| crystal | symmetry | theory | real permittivity ε′ at 633 nm | imaginary part of the dielectric constant at a wavelength of 633 nm |
|---|---|---|---|---|
| Ga | Cmce | r2SCAN meta-GGA | 8.5 | 33 |
| MgCu4 | I4/m | r2SCAN meta-GGA | -13 | 3.7 |
| Pt₅PbSi | P4/mmm, No. 123 | r2SCAN meta-GGA | -0.96 | 38 |
| HfRuIrIn | F-43m, No. 216 | r2SCAN meta-GGA | 5.2 | 26 |
| GdPd₂Si₂ | I4/mmm, No. 139 | r2SCAN meta-GGA | -5.3 | 12 |
| Pt₂GaGe | P2₁/m, No. 11 | r2SCAN meta-GGA | 6.6 | 21 |
| CaY₃Mg₄ | P4/mmm, No. 123 | r2SCAN meta-GGA | -3.3 | 14 |
| NbRhPt₄ | C2/m, No. 12 | r2SCAN meta-GGA | -1.1 | 33 |
| Sr₂RhIrZn₆ | R-3m, No. 166 | r2SCAN meta-GGA | 2.5 | 9.8 |
| BaSbI | Cmcm | r2SCAN+rVV10 | 0.01 | 1.5 |
| NiPd3Zn4 | I4/mmm | r2SCAN meta-GGA | -6.8 | 13 |
| Ba₃LaBi₂O₉ | P-3m1, No. 164 | r2SCAN meta-GGA | 4.7 | 1.5 |
| HfRh₄Zn₃ | R-3m, No. 166 | r2SCAN meta-GGA | 3.1 | 21 |
| SrMgPd | P4/nmm, No. 129 | r2SCAN meta-GGA | -9.8 | 8.9 |
| YMg₉Cu₂ | I4₁/amd, No. 141 | r2SCAN meta-GGA | -15 | 18 |
| AgIn5 | Cmmm | r2SCAN meta-GGA | -40 | 16 |